According to r2SCAN, Fr3ZnF6 in Fm-3m has an ε2^inter(3 eV) of 0.68 and an ε2^inter(5 eV) of 0.01.

At the r2SCAN level, V2AlN in P6_3/mmc shows an ε2^inter(0.5 eV) of 55, an ε2^inter(0.75 eV) of 41, an ε2^inter(1 eV) of 25, an ε2^inter(1.25 eV) of 24, an ε2^inter(1.5 eV) of 24 and an ε2^inter(2 eV) of 19.

At the r2SCAN level, Cu5AgAl6 in P2/m shows an ε2^inter(3 eV) of 14 and an ε2^inter(5 eV) of 5.9.

According to r2SCAN, Sr2Pd3InSn4 in P-4m2 has an ε2^inter(0.5 eV) of 78, an ε2^inter(0.75 eV) of 40, an ε2^inter(1 eV) of 24, an ε2^inter(1.25 eV) of 17, an ε2^inter(1.5 eV) of 14 and an ε2^inter(2 eV) of 12.

According to r2SCAN, VMo15 in Cmmm has an ε2^inter(0.5 eV) of 18, an ε2^inter(0.75 eV) of 20, an ε2^inter(1 eV) of 23, an ε2^inter(1.25 eV) of 25, an ε2^inter(1.5 eV) of 29 and an ε2^inter(2 eV) of 30.

At the r2SCAN level, Y2MoC2 in P4_2/mnm shows an ε2^inter(0.5 eV) of 39, an ε2^inter(0.75 eV) of 24, an ε2^inter(1 eV) of 25, an ε2^inter(1.25 eV) of 19, an ε2^inter(1.5 eV) of 19 and an ε2^inter(2 eV) of 14.

At the r2SCAN+rVV10 level, Sr2Ni2Si in R-3m shows an ε2^inter(3 eV) of 5.7 and an ε2^inter(5 eV) of 4.0.

At the r2SCAN level, BaAg3Au2 in P6/mmm shows an ε2^inter(3 eV) of 3.8 and an ε2^inter(5 eV) of 5.0.

At the r2SCAN level, SrPdAl2 in Cmcm shows an ε2^inter(0.5 eV) of 45, an ε2^inter(0.75 eV) of 53, an ε2^inter(1 eV) of 28, an ε2^inter(1.25 eV) of 18, an ε2^inter(1.5 eV) of 14 and an ε2^inter(2 eV) of 8.4.

At the r2SCAN level, CaAuGa2 in Cmcm shows an ε2^inter(3 eV) of 15 and an ε2^inter(5 eV) of 5.8.

According to r2SCAN+rVV10, CoGa2Se4 in P-3m1 has an ε2^inter(3 eV) of 5.8 and an ε2^inter(5 eV) of 11.

At the r2SCAN level, ScRhGe in P4/nmm shows an ε2^inter(3 eV) of 12 and an ε2^inter(5 eV) of 9.0.

According to r2SCAN, Mg2Pt2Sn in Immm has an ε2^inter(0.5 eV) of 31, an ε2^inter(0.75 eV) of 23, an ε2^inter(1 eV) of 9.7, an ε2^inter(1.25 eV) of 6.4, an ε2^inter(1.5 eV) of 9.8 and an ε2^inter(2 eV) of 7.4.

According to r2SCAN, Hf2ZrSb in Cmcm has an ε2^inter(3 eV) of 13 and an ε2^inter(5 eV) of 11.

At the r2SCAN level, Ca2LaNi in Amm2 shows an ε2^inter(3 eV) of 6.6 and an ε2^inter(5 eV) of 4.0.

According to r2SCAN, Ag2Zn8Ga in C2/m has an ε2^inter(3 eV) of 9.7 and an ε2^inter(5 eV) of 2.2.

According to r2SCAN, CrHfN in P4/nmm has an ε2^inter(3 eV) of 13 and an ε2^inter(5 eV) of 7.8.

According to r2SCAN+rVV10, RaTeSe2 in Pm has an ε2^inter(3 eV) of 5.2 and an ε2^inter(5 eV) of 4.4.

According to r2SCAN, Ag5Zn3 in Cmmm has an ε2^inter(3 eV) of 5.4 and an ε2^inter(5 eV) of 3.6.

At the r2SCAN level, Y2Pd5Cu5 in Pmmm shows an ε2^inter(0.5 eV) of 57, an ε2^inter(0.75 eV) of 43, an ε2^inter(1 eV) of 32, an ε2^inter(1.25 eV) of 34, an ε2^inter(1.5 eV) of 31 and an ε2^inter(2 eV) of 22.

At the r2SCAN level, NiPd2Ag in P4/mmm shows an ε2^inter(0.5 eV) of 112, an ε2^inter(0.75 eV) of 62, an ε2^inter(1 eV) of 36, an ε2^inter(1.25 eV) of 30, an ε2^inter(1.5 eV) of 25 and an ε2^inter(2 eV) of 18.

According to r2SCAN, CuAg2In2 in C2/c has an ε2^inter(3 eV) of 7.0 and an ε2^inter(5 eV) of 2.7.

At the r2SCAN level, FeCoP in P-62m shows an ε2^inter(0.5 eV) of 10, an ε2^inter(0.75 eV) of 23, an ε2^inter(1 eV) of 37, an ε2^inter(1.25 eV) of 48, an ε2^inter(1.5 eV) of 34 and an ε2^inter(2 eV) of 25.

At the r2SCAN level, La3In2Al4 in C2/m shows an ε2^inter(3 eV) of 13 and an ε2^inter(5 eV) of 9.7.